With PBEsol on HSE06 geometries, we obtain for Hf<sub>Al</sub>–Ge<sub>Al</sub> in sapphire (aluminum(III) oxide) (charge -1, spin 1/2, about C3 symmetry, nucleus: Al with 6 O at 1.86 to 1.99 Å, 3.33 Å from the atom with the most spin) a quadrupole coupling eQVzz/h of ²⁷Al of 2.33 MHz and a net spin on the atom (in its Voronoi cell) of 0.011 electrons.

With PBEsol on HSE06 geometries, we obtain for N<sub>i</sub>–Hf<sub>Al</sub> in 2H-aluminium nitride (charge +1, spin 1/2, about C1 symmetry, nucleus: Al with 4 N at 1.86 to 1.89 Å, 5.21 Å from the atom with the most spin) a quadrupole coupling eQVzz/h of ²⁷Al of 2.25 MHz and a net spin on the atom (in its Voronoi cell) of 0.005 electrons.